Within DFT (r2SCAN), Ag3Ga2In2 (C2/m) is found to have an optical dielectric constant (real part, 633 nm) of -22 and an imaginary dielectric function ε2(633 nm) of 30.
Within DFT (r2SCAN), C8H12CdN6S4 (P2_1/c) is found to have a r2SCAN band gap without spin-orbit coupling of 4.09 eV.